[r2SCAN meta-GGA] WMo(101) [P4/nmm, tetragonal], WMo-terminated, with 2 W beneath: work function = 4.10 eV
[r2SCAN+rVV10] MnNbS5 [P21/m], (201) surface, ending in half a plane of S over 2 S, half a plane of S and S: work function = 4.98 eV
[r2SCAN meta-GGA] MnCo3 [P-6m2], (0001) surface, ending in Co over Co and Mn: work function = 4.81 eV
[r2SCAN meta-GGA] diiron silicide(0001) [P-3m1, trigonal], terminated by a half layer of Fe, with Si beneath: work function = 4.11 eV
[r2SCAN meta-GGA] CeCuSb2(101) [P4/nmm, tetragonal], Sb-terminated, with CuSb beneath: work function = 4.34 eV
[r2SCAN meta-GGA] TbAuIn [P-62m], (0001) surface, ending in Tb3Au over Au2In3: work function = 3.11 eV
[r2SCAN meta-GGA] ScHfN2(110) [P4/mmm, tetragonal], ScHfN2-terminated, with ScHfN2 beneath: work function = 1.94 eV
[r2SCAN meta-GGA] Y2PdSi3(100) [Fmmm, orthorhombic], terminated by a half layer of Y, with PdSi3 beneath: work function = 2.64 eV
[r2SCAN meta-GGA] beta-Mn-type Mo3Al2C(100), Mo-terminated, with Al beneath: work function = 4.25 eV
[r2SCAN meta-GGA] Zr4CN3(210) [Pm-3m, cubic], Zr2N2-terminated, with Zr2CN beneath: work function = 2.31 eV
[r2SCAN meta-GGA] D019 WIr3(0001) [P63/mmc, hexagonal], WIr3-terminated, with WIr3 beneath: work function = 5.42 eV
[r2SCAN meta-GGA] Tm3Ni6Al2 [Im-3m], (211) surface, ending in Tm over Ni (out of 3 Ni), Ni6Al (out of Ni6Al2) and 2 Tm: work function = 3.50 eV
[r2SCAN meta-GGA] 6H-perovskite Ba3MgIr2O9(10-10), terminated by a half layer of Ba2Mg2, with O beneath: work function = 2.94 eV
[r2SCAN meta-GGA] SrPtCuGa2(001) [P4/nmm, tetragonal], terminated by a half layer of Sr, with Pt beneath: work function = 2.56 eV
[r2SCAN meta-GGA] Y2ScMgO [P4/mmm], (110) surface, ending in ScMgO over 2 Y: work function = 3.03 eV
[r2SCAN meta-GGA] U2Ti [P6/mmm], (0001) surface, ending in Ti over 2 U: work function = 3.35 eV
[r2SCAN meta-GGA] SrMgAu2Ga2(10-10) [P-3m1, trigonal], terminated by a half layer of SrMg, with AuGa beneath: work function = 3.16 eV
[r2SCAN meta-GGA] Ti6Ga2O(111) [Fm-3m, cubic], Ti3Ga-terminated, with Ti3Ga beneath: work function = 4.30 eV
[r2SCAN meta-GGA] URhGa5(100) [P4/mmm, tetragonal], URhGa2-terminated, with 3 Ga beneath: work function = 3.94 eV
[r2SCAN meta-GGA] YV2Al20(100) [Fd-3m, cubic], terminated by 4 Al, with Al beneath: work function = 4.33 eV
[r2SCAN meta-GGA] Ho3CrB7(010) [Cmcm, orthorhombic], terminated by 2 B, with 2 Ho beneath: work function = 3.56 eV
[r2SCAN meta-GGA] Ag6SbF12(10-11) [R-3, rhombohedral], F-terminated, with AgF beneath: work function = 6.13 eV
[r2SCAN+rVV10] Sn3BiAs4(110) [Cmmm, orthorhombic], SnBi-terminated, with 2 As beneath: work function = 4.23 eV
[r2SCAN meta-GGA] MgIr3Si7(10-11) [R-3c, rhombohedral], terminated by a half layer of IrSi, with Mg beneath: work function = 4.40 eV
[r2SCAN meta-GGA] ζ′-Au5Sn(10-11), Au-terminated, with Au and Au beneath: work function = 5.11 eV
[r2SCAN meta-GGA] Ti4Ge3Si(014) [P21/m, monoclinic], Ti4Ge3Si-terminated, with Ti4Ge3Si beneath: work function = 4.37 eV
[r2SCAN meta-GGA] marcasite-type chromium diantimonide(101), Sb-terminated, with Cr beneath: work function = 4.39 eV
[r2SCAN meta-GGA] Eu2In(101) [Pnma, orthorhombic], In-terminated, with Eu and 2 Eu beneath: work function = 3.01 eV
[r2SCAN meta-GGA] RhAsO4(101) [I41md, tetragonal], O-terminated, with RhO2 beneath: work function = 6.67 eV
[r2SCAN meta-GGA] Ca2In9Ga(100) [P4/mmm, tetragonal], terminated by a half layer of In, with Ca2In3Ga beneath: work function = 3.99 eV
[r2SCAN meta-GGA] Sc2GaGe(001) [Amm2, orthorhombic], Sc-terminated, with Ge beneath: work function = 2.85 eV
[r2SCAN meta-GGA] Pt2ZrAl [P63/mmc], (10-10) surface, ending in 2 Al over Pt2Zr: work function = 4.15 eV